First-principles data

ZrHO [F-43m] by PBE => ρ 5.674 g/cm^3, avg. NN distance r_NN 2.175 Å, mean H–neighbor distance (4 nearest neighbors) 2.175 Å, mean O–neighbor distance (4 nearest neighbors) 2.175 Å